With r2SCAN, we obtain for the Er3Ni7Be2(10-11) surface (R-3m) (non-spin-polarized) a vacuum work function of 3.2 eV.

Calculations on the Pd13B2(103) surface (P-1) with RPBE (remark: on (103), next to Pd) yield a ΔE‡(O2* dissociation, RPBE) of 0.218 eV and an E_ads(dissociated O2, adjacent fragments, RPBE) of -1.37 eV.

Calculations on La6WO12 (R-3) with r2SCAN+rVV10 yield a ρ of 6.67 g/cc, an E_compound − E_competing phases of -9 meV per atom and an energy of cohesion of 7.11 eV per atom.

With G0W0 from r2SCAN, we obtain for Bi2Ga4O9 (Pbam) a calculated difference between the direct and fundamental G0W0 band gaps without excitonic effects of 0.03 eV.